First-principles data

Ba2SrZr3O9 (space group Pmm2) / PBEsol+U / electron band mass 0.50 m₀